First-principles data

Within r²SCAN, tetragonal Pt₃PdLa₂Sb₄ (P-4m2) is found to have an absorptive part of the interband relative permittivity at 0.5 eV of 60, an absorptive part of the interband relative permittivity at 0.75 eV of 47, an absorptive part of the interband relative permittivity at 1 eV of 26, an absorptive part of the interband relative permittivity at 1.25 eV of 17, an absorptive part of the interband relative permittivity at 1.5 eV of 15 and an absorptive part of the interband relative permittivity at 2 eV of 18.
Within r²SCAN, monoclinic Np₃YBa₄O₁₂ (C2/m) is found to have a CBM effective mass of 23.00 m0.